Mg₂Pd₃Sb₂ (space group R3m), Mössbauer hyperfine parameters of 121Sb / r2SCAN / mean isomer shift against InSb 1.03 mm/s
YTaRh2Sb2 (space group Pmn21), 121Sb Mössbauer spectrum / r2SCAN / mean isomer shift against InSb 2.32 mm/s
BaSb₂S₄ (space group P2₁/c), Mössbauer hyperfine parameters of 121Sb / r2SCAN+rVV10 / mean isomer shift against InSb -5.21 mm/s
Sr₈Sb₅At (space group I4̄), Mössbauer hyperfine parameters of 121Sb / r2SCAN+rVV10 / mean isomer shift against InSb 1.46 mm/s
La₂MgRh₃Sb₄ (space group P4̄m2), Mössbauer hyperfine parameters of 121Sb / r2SCAN / mean isomer shift against InSb 1.63 mm/s
Ba₂Sn₃Sb₆ (space group Pnma), Mössbauer hyperfine parameters of 121Sb / r2SCAN+rVV10 / mean isomer shift against InSb -0.97 mm/s
LaY₂Sb₃ (space group Immm), Mössbauer hyperfine parameters of 121Sb / r2SCAN+rVV10 / mean isomer shift against InSb 1.31 mm/s
Ba3InSb3 (space group Cmce), 121Sb Mössbauer spectrum / r2SCAN+rVV10 / mean isomer shift against InSb 0.73 mm/s
MgSb₂O₂(PO₄)₂ (space group P1), Mössbauer hyperfine parameters of 121Sb / r2SCAN / mean isomer shift against InSb -0.55 mm/s
Ba₂PdCuSb₂ (space group P6̄m2), Mössbauer hyperfine parameters of 121Sb / r2SCAN+rVV10 / mean isomer shift against InSb 1.48 mm/s
Ca₂RhPt₃Sb₄ (space group P4̄m2), Mössbauer hyperfine parameters of 121Sb / r2SCAN / mean isomer shift against InSb 0.76 mm/s
InSb2S4Cl (space group C2/m), 121Sb Mössbauer spectrum / r2SCAN+rVV10 / mean isomer shift against InSb -6.40 mm/s